First-principles data

## amorphous In-Ga oxide (In:Ga = 1:5), O atom (bonded to 1 In and 2 Ga; 3.06 Å from the defect) at interstitial H (charge -1; as H on metal; nearest metals Ga at 1.9 Å, In at 1.9 Å, Ga at 3.0 Å, Ga at 3.2 Å and Ga at 3.5 Å)
HSE06 on r2SCAN geometries results
remark: such values missed their lab check; a learned potential made the glass; usually not the lowest form at this charge
quadrupole coupling C_Q of ¹⁷O: 4.68 MHz